Q: What does PET-MAD-S 1.6 (machine-learned potential) give for rhombohedral Sc₅Al₃N₈ (R3̄m) (at 12 GPa)?
A: The atomic volume is 10 Å³ per atom.